Calculations on an O atom (bonded to 1 Ga and 2 Zn; 3.00 Å from the defect) at an O vacancy holding one H (charge +1; as H on metal; the missing O was bonded to 1 In, 1 Ga and 1 Zn; nearest metals Ga at 1.8 Å, Zn at 2.1 Å, In at 2.4 Å, Zn at 3.0 Å and Ga at 3.5 Å) in amorphous InGaZnO4 with LAK on r²SCAN geometries (remark: such values missed their lab check; a learned potential made the glass; includes a lasting rearrangement of the glass) yield an electric quadrupole coupling constant C_Q of the O-17 nucleus of 4.24 MHz.